Calculated properties

r2SCAN gives the Ta3PrO9 (102) surface in P2_1/m, No. 11 a surface energy of 1.05 J/m2. phonons at Γ and the response to a field (r²SCAN) predicts that Sr3AsP2 in P-62m, No. 189 has a static permittivity, as AMSET was given it of 11.5 and a polar phonon's effective energy of 27 meV. r2SCAN gives the U3CeO8 (100) surface in Cmmm, No. 65 a work function of 3.09 eV. Meep, on r²SCAN predicts that Ni2TaGa in Fm-3m has a wire-grid extinction ratio at 248 nm of 31.2 dB and a wire-grid transmittance at 248 nm of 52 %.